Calculated properties

With ωB97M-V//ωB97X-D3(BJ), we obtain for fragmentation of the vapor-phase tetrahydrofuran complex CoCl$_{2}$(C4H8O) on electron capture into Cl⁻ and CoCl(C4H8O) (thf: tetrahydrofuran) (remark: not checked against measurements) a thermodynamic energy threshold E$_{thr}$ at 0 K of 0.24 eV.
Calculations on the gas-phase ion-pair formation e⁻ + Y(NEtMe)2(OH) → Y(NEtMe)(OH)⁻ + NEtMe⁺ (rearranged) + e⁻ with B2GP-PLYP-D3(BJ)//ωB97X-D3(BJ) (remark: not checked against measurements) yield a thermodynamic energy threshold E$_{thr}$ at 0 K of 8.01 eV.
With ωB97M-V//ωB97X-D3(BJ), we obtain for the gas-phase dissociative ionization e⁻ + PMe2(NEtMe) → PMe(NEtMe) + CH3⁺ + 2 e⁻ (remark: not checked against measurements) a thermodynamic energy threshold E$_{thr}$ at 0 K of 12.73 eV.
With PBE0-D3(BJ)//ωB97X-D3(BJ), we obtain for the gas-phase ion-pair formation e⁻ + GeMe3(dmp) → GeMe2(dmp)⁺ + CH3⁻ + e⁻ (dmp: 3-dimethylaminopropyl) (remark: not checked against measurements) a thermodynamic energy threshold E$_{thr}$ at 0 K of 7.44 eV.
With r2SCAN-D4//ωB97X-D3(BJ), we obtain for the gas-phase dissociative ionization e⁻ + As(NMe2) → As + NMe2⁺ (rearranged) + 2 e⁻ (remark: not checked against measurements; a ground state's spin is unsure) a thermodynamic energy threshold E$_{thr}$ at 0 K of 8.14 eV.
With CCSD(T)//ωB97X-D3(BJ), we obtain for the gas-phase dissociative electron attachment e⁻ + BMe3(SMe2) → BMe2(SMe2) + CH3⁻ (remark: not checked against measurements) a thermodynamic energy threshold E$_{thr}$ at 0 K of 3.76 eV.
With B2GP-PLYP-D3(BJ)//ωB97X-D3(BJ), we obtain for the gas-phase dissociative electron attachment e⁻ + SeH(hmds) → SeH + hmds⁻ (hmds: bis(trimethylsilyl)amido) (remark: not checked against measurements) a thermodynamic energy threshold E$_{thr}$ at 0 K of -0.01 eV.
With PBE0-D3(BJ)//ωB97X-D3(BJ), we obtain for the gas-phase dissociative ionization e⁻ + BMe2(tBu) → BMe2 + tBu⁺ + 2 e⁻ (remark: not checked against measurements) a thermodynamic energy threshold E$_{thr}$ at 0 K of 10.48 eV.
Calculations on the gas-phase ion-pair formation e⁻ + Pt(CO)3(py) → Pt(CO)2(py)⁻ (as loosely held pieces) + CO⁺ + e⁻ (py: pyridine) with PBE0-D3(BJ)//ωB97X-D3(BJ) (remark: not checked against measurements) yield a thermodynamic energy threshold E$_{thr}$ at 0 K of 13.97 eV.
Calculations on the gas-phase EI fragmentation ZnCl(OAc) + e⁻ → [OAc]⁺ (rearrangement ion) + ZnCl + 2e⁻ with CCSD(T)//ωB97X-D3(BJ) (remark: not checked against measurements) yield a thermodynamic energy threshold E$_{thr}$ at 0 K of 12.30 eV.
With r2SCAN-D4//ωB97X-D3(BJ), we obtain for the gas-phase dissociative ionization e⁻ + LaH(NMe2)2 → La(NMe2)2⁺ + H + 2 e⁻ (remark: not checked against measurements) a thermodynamic energy threshold E$_{thr}$ at 0 K of 7.41 eV.
Calculations on the gas-phase ion-pair formation e⁻ + GaCl2(iPr-amd) → GaCl2⁻ + iPr-amd⁺ (rearranged) + e⁻ (iPr-amd: N,N'-diisopropylacetamidinato) with B2GP-PLYP-D3(BJ)//ωB97X-D3(BJ) (remark: not checked against measurements) yield a thermodynamic energy threshold E$_{thr}$ at 0 K of 6.87 eV.